First-principles data

Formula & Symmetry & Functional & Result \\
\hline
Fr2NaLuCl6 & Fm-3m, #225 & HSE06 & calculated VBM–CBM gap 6.73 eV \\
Ba8As3P2 & P2/m, #10 & r²SCAN+rVV10 & bulk modulus B0 21 GPa \\
Ba3AsOCl & P2_1/m, #11 & HSE06 & calculated smallest valence-to-conduction band separation at the same k-point 2.13 eV; calculated Eg (with SOC) 2.13 eV \\
Fe2VSe4 & C2/m, #12 & r2SCAN & mean Bader effective charge QB of Fe 0.90 e; mean Bader effective charge QB of V 1.31 e; mean Bader effective charge QB of Se -0.78 e \\
Sm(OH)2F & P2_1/m, #11 & r2SCAN & formation energy per atom -2.64 eV/atom \\
Ta2Ru5SiB2 & P4/mbm, #127 & r2SCAN & B-site Vzz -0.15 ×10²¹ V/m²; boron electric field gradient (EFG) asymmetry parameter 0.51; magnitude of CQ(B) 0.150 MHz; highest-frequency B NQR line 0.078 MHz \\
TlNiSbS3 & P21/m & r²SCAN+rVV10 & electron effective mass for density of states calculations 3.2 mₑ; Nc at 300 K 1.4e+20 cm^-3; separation between the lowest conduction band and the next one of the same spin 0.21 eV; effective hole mass 1.6 mₑ; hole DOS effective mass 3.0 mₑ; effective density of states for holes at T = 300 K 1.3e+20 cm^-3 \\
Sc2Pd8As & P4/mmm, #123 & r2SCAN & arsenic 4p occupation number per atom 3.5; DOS-weighted average of E − EF over occupied As 4p states -5.05 eV \\
TiTaVIr & Pmmm, #47 & r2SCAN & iridium 5d occupation number per atom 7.8; DOS-weighted average of E − EF over occupied Ir 5d states -4.03 eV \\
PuBr3-type dysprosium chloride & - & r²SCAN+rVV10 & second-order elastic constant C44 9.0 GPa; second-order elastic constant C55 32.8 GPa; second-order elastic constant C66 14.1 GPa \\
YAg2SbS4 & P2/m & r2SCAN & distance to the convex hull 53 meV/atom; cohesive energy 3.89 eV/atom; ρ_calc 5.39 g/cm^3; ΔEf with SOC -0.856 eV/atom \\
Cs3PdCl5 & P4/mbm & r²SCAN+rVV10 shifted to the HSE06 gap & refractive index for 589 nm light polarised normal to the c axis 1.73; refractive index n in the crystallographic c direction at λ = 589 nm 1.80 \\
Ba2Ag4Zn3Al & P-4m2, #115 & r2SCAN & Im ε_inter at ħω = 0.5 eV 91; Im ε_inter at ħω = 0.75 eV 55; Im ε_inter at ħω = 1 eV 40; Im ε_inter at ħω = 1.25 eV 31; Im ε_inter at ħω = 1.5 eV 27; Im ε_inter at ħω = 2 eV 17 \\
Ba2Mn2Sb2O & P6_3/mmc, #194 & r²SCAN+rVV10 & average Bader volume of Ba 27.3 Å^3; average Bader volume of Mn 16.3 Å^3; average Bader volume of Sb 44.1 Å^3; average Bader volume of O 14.3 Å^3 \\
CsNiCr2O8 & P-1, #2 & r²SCAN+U & electron m* at 6° relative to the a axis 4.1 mₑ; effective electron mass at 6° to the b* axis 18 mₑ \\
Ce2AcPt4 & Immm, #71 & r2SCAN & total magnetic moment per atom 0.00 Bohr magnetons per atom \\